r2SCAN, with a whole hole predicts that CdGaAsS (R3m) (element: S, hole: whole) has a first inflection of the S K edge with a whole hole of 2471.7 eV, a first peak of the S K edge with a whole hole of 2472.6 eV, a cross-section at the first peak of the S K edge with a whole hole of 0.166 Mb and a tallest peak of the S K edge with a whole hole of 2472.6 eV.